Calculated properties

| Compound | Space group | Case | Functional | Remark | Result | experiment |
|---|---|---|---|---|---|---|
| HfGaGe (hafnium gallium germanide) | Cmcm, no. 63 | (131) surface plane, slab: large | r2SCAN meta-GGA | - | adsorption energy of O by r2SCAN -1.702 eV | - |
| ZrNi5B2 (zirconium nickel boride) | C2/m, no. 12 | - | r2SCAN meta-GGA | - | bulk modulus 201 GPa | - |
| ordered PbZr0.4Ti0.6O3 | Pmm2, no. 25 | point defect H_i | r2SCAN, against HSE06's band edges | - | defect's donor level, below the conduction-band bottom 0.68 eV; defect's deepest level, from the nearer band edge 0.68 eV; defect's acceptor level, above the valence-band top 2.68 eV; formation energy of interstitial H⁺ at the valence-band top -1.33 eV | - |
| tetragonal rutile tin(IV) oxide | - | - | r2SCAN meta-GGA | without LO-TO splitting | top optical phonon 764 cm-1 | highest zone-centre phonon 782 cm⁻¹ (rutile, single crystal, B2g, Raman active) |
| Y5C (yttrium carbide) | R-3m, no. 166 | - | r2SCAN meta-GGA | - | net moment 0.00 μB/atom | - |
| intermetallic Fe8Al3 | R-3m, no. 166 | (10-14) surface plane | r2SCAN meta-GGA | - | surface energy 2.20 J/m2 | - |
| LiZrGe (lithium zirconium germanide) | P4/nmm, no. 129 | (001) surface plane | r2SCAN meta-GGA | - | adsorption energy of whole H2O in r2SCAN -0.96 eV | - |
| AlTi2O4 (aluminum titanium oxide) | Fd-3m, no. 227 | - | r2SCAN+U | - | calculated band gap 0.75 eV | - |
| Mg2ZnSeS2 | Cmc21, no. 36 | start: r²SCAN | G0W0 from r2SCAN | - | least direct gap by G0W0 from r2SCAN 4.56 eV; excess of the least direct gap over the band gap by G0W0 from r2SCAN 0.00 eV | - |
| CaTiAs2 | R-3m | - | r2SCAN meta-GGA | - | energy of formation -1.18 eV/atom | - |
| AgMoO2(AsO4) | P212121 | (010) surface | r2SCAN meta-GGA | - | surface energy 0.33 J/m2 | - |
| TlNbO4 | P2/c | neutral Nb vacancy | r2SCAN meta-GGA | - | change of the net moment by a vacancy 1 μB | - |